First-principles data

CoCu (space group R-3m), +0.75% [11-20] uniaxial strain by MS2 -> near-Fermi-level density of states (DOS, window half-width ≈ 0.2 eV) 0.469 states/eV per atom, mean Fermi velocity ⟨vF⟩ 5.704 10⁵ m/s, electron spin polarization in an energy window around EF -33.88 %, maximum local spin moment 1.817 μ_B